Calculated properties

formula & symmetry & system & functional & remark & net magnetic moment μ [μ_B/atom] & measured \\
\hline
ordered Ba₀.₈Sr₀.₂MnO₃ & No. 123 & - & PBE+U & - & 0.67 & - \\
silver nickelate & No. 166 & under 5 GPa & DFT-PBE & - & 0.17 & - \\
CdCl2-type cobalt(II) chloride & - & +0.8% uniaxial strain parallel to [112̄0] & vdW-DF-C09 & - & 1.00 & - \\
Fe3CoNi8 & P2/m & - & DFT-r2SCAN & - & 1.40 & - \\
FeMgO₂ & No. 166 & - & SCAN & - & 1.00 & - \\
β-Mn2V2O7 & C2/m & +2.4% uniaxial strain along [010], other dimensions held & SCAN & - & 0.91 & - \\
Cd₆Eu₂Zn₁₁ & No. 166 & - & PBE+U & - & 0.00 & - \\
Mn₂O₆Pb₃ & No. 167 & - & DFT-r2SCAN & - & 0.18 & - \\
samarium monotelluride & No. 225 & - & DFT (LDA) & - & 2.95 & - \\
NiO₆Sr₂Te & No. 87 & uniaxial ε_[001] = +1%, ε⊥ = 0 & DFT-PBE & not the ground state & 0.20 & - \\
weberite CrF₇Na₂Ni & - & - & PBE+U & - & 0.46 & - \\
AgAl₂Co & No. 123 & - & DFT-r2SCAN & - & 0.15 & - \\
AlFe₂Mo & No. 139 & (001) plane strained biaxially by -4.5%, remaining dimensions unchanged & DFT-r2SCAN & - & 0.00 & - \\
TiNbCo6 & P-6m2 & +1.5% shear strain between [0001] and [1-100] & revTPSS & - & 0.00 & - \\
B₃C₃Fe₄O₁₅ & No. 146 & - & PBE+U & - & 0.04 & - \\
FePt₃ & No. 221 & in the Ni₃Fe lattice & DFT (LDA) & - & 0.38 & unstrained FePt3 (disordered, Fm-3m): saturation moment per atom 1 μB (disordered by plastic deformation, 24.9 at.% Fe) \\
Sr2RuFeO6 & P4/mmm & +0.75% uniaxial strain along [110] & DFT-PBEsol & - & 0.48 & - \\
Ni₃Pt & No. 10 & - & DFT-PBEsol & - & 0.52 & Ni0.75Pt0.25 (alloy): saturation moment per atom 0.44 μB \\
Bi₂FeO₆Ru & No. 146 & -3% uniaxial strain parallel to [0001] & DFT-PBE & - & 0.39 & - \\
FeO₆RuSb₂ & No. 12 & - & LDA (VWN) & - & 0.42 & - \\
CdMnS₂ & No. 12 & under biaxial strain of +2% in the (001) plane & DFT-PBE & - & 0.00 & - \\
FeRu & No. 65 & - & DFT-r2SCAN & - & 2.00 & - \\
CoMn₂Ni & No. 225 & under 6 GPa & DFT-PBEsol & - & 2.19 & - \\
Co₃Ni₃Pt₂ & No. 115 & - & rSCAN & - & 1.14 & - \\